Simulation summary

Within a mean-field microkinetic model on RPBE//rev-vdW-DF2 (worse than guessing on published processes), thermal ALD of Ru on Ru(10-15) from Ru(C2H5)Cp(CO)2, then O3 (doses: 10 Pa for 2 s then 100 Pa for 10 s, with 5 s purges) (remark: this model missed its lab check; every site acts as a step edge in the model; the precursor already loosens a ligand as it lands; the model has no sink for the precursor's carbon, so any that stays limits growth; saturation is unsure, as dense layers rebuild the surface; etching; that may be false, as this functional puts deposition too far uphill; etching may be this functional's error) is found to have a net areal density of Ru atoms added per cycle at 300 °C of -170 atoms/nm².